DFT results

Crystal	Space group	Case	Method	Remark	Result
CaMgSb	I4/mmm	Hf substituting for Ca, 1 in 18	HSE06	-	density of states within about 0.4 eV of the Fermi level 0.176 states/eV per atom
La2AgP2O	C2/m	(110) surface, 4.0 Å film	PBEsol	-	ionization potential 2.80 eV
tetragonal BiCa2OSbSr2	I4mm	-	r2SCAN	-	mean electron effective mass 0.21 electron masses
orthorhombic tantalum(V) oxide	Cmmm	O-site F (FO) (site 2 of 3), 5% F doping	PBEsol	doubtful	net spin moment of the cell 0.173 μB; largest spin moment on one atom 0.027 μB
HfFePtAl	F-43m	neutral Hf-on-Al antisite, 32-atom cell, from the pure elements	PBEsol	-	formation energy 0.77 eV
trigonal tantalum titanium carbide TaTi2C3	P-3m1	C-site B (BC) (next to 3 Ta and 3 Ti), 1 of 12 replaced	optPBE-vdW	-	density of states within about 0.4 eV of the Fermi level 0.253 states/eV per atom
monoclinic intermetallic Ba6RhPd	C2/m	neutral Pd vacancy (VPd), 32-atom host supercell, chemical potentials taken from the elemental phases	PET-MAD-S 1.6 (machine-learned potential)	-	formation energy 1.18 eV
Na3LiWO5	P-1	(010) surface, 11.4 Å film	r2SCAN	-	surface energy 0.86 J/m²